DFT results

pristine TiN(100), TiI4 adsorbed on a full inhibitor layer of aniline (bound by aniline → C6H6N* + ½ H2; 4.5 per nm²), less one molecule per cell,, 1.78 nm² surface unit cell, gas-phase pressure of 10 Pa / transition-state theory on r2SCAN+rVV10 (remark: not checked against measurements; with estimated vibrations) / log10 of the equilibrium fractional coverage by the intact molecule, ignoring reactions (400 °C): -9.1
Cu (111), bare, HfCl4 adsorbed on a full inhibitor layer of FC6H4NH2 (bound by FC6H4NH2 → C6H5NF* + ½ H2; 5.4 per nm²), less one molecule per cell,, supercell area of 1.48 nm² / optB88-vdW//r2SCAN+rVV10 (remark: not checked against measurements) / molecular adsorption energy (negative if bound): -0.54 eV
bare amorphous HfO2, reaction Hf(OtBu)4 → Hf(OtBu)3* + OtBu* (Hf(OtBu)4 = tetrakis(tert-butoxo)hafnium), 1.19 nm² cell / r2SCAN+rVV10 (remark: not checked against measurements; one patch of a glass that a learned potential made) / reaction energy (from the separated reactants to the adsorbed products): -3.72 eV
non-crystalline SiO2 with 4.1 surface OH groups per square nanometer, (ethylcyclopentadienyl)(pyrrolyl)ruthenium adsorbed on a full inhibitor layer of (dimethylamino)trimethylsilane (bound by SiMe3(NMe2) + H* → SiC3H9* + C2H7N; 2.8 per nm²), less one molecule per cell,, supercell area of 1.45 nm² / transition-state theory on r2SCAN+rVV10 (remark: not checked against measurements; one patch of a glass that a learned potential made; the slab has a lower form; with estimated vibrations) / Arrhenius activation energy of molecular desorption (250 °C): 0.62 eV / log10 of the prefactor of molecular desorption in s⁻¹ (250 °C): 18.0 / log10 of the rate constant of molecular desorption in s⁻¹ (150 °C): 10.5 / log10 of the rate constant of molecular desorption in s⁻¹ (250 °C): 11.9 / log10 of the rate constant of molecular desorption in s⁻¹ (350 °C): 12.9
Ru (0001), bare, reaction C6H15O3Si* → C6H14O3Si + H* at a full inhibitor layer of trimethoxy(propyl)silane (bound by Si(nPr)(OMe)3 → SiC6H15O3* + ½ H2; 1.9 per nm²), supercell area of 1.57 nm² / r2SCAN+rVV10 / Bader charge of the reacting H atom at the transition state: -0.06 e
W (110), bare, SiH2I2 adsorbed on a full inhibitor layer of butanethiol (bound by BuSH → C4H9S* + ½ H2; 6.1 per nm²), supercell area of 1.48 nm² / r2SCAN+rVV10 (remark: not checked against measurements) / molecular adsorption energy (negative if bound): -0.31 eV